Task: estimate the PBEsol result for the Fe2CoPd(110) surface in P4/mmm (3.8 Å thick film).
Answer: magnetic moment 2.0 μB/atom

Task: estimate the r2SCAN result for the TaWMoSi6(100) surface in Fmm2 (6.8 Å thick film).
Answer: work function 4.2 eV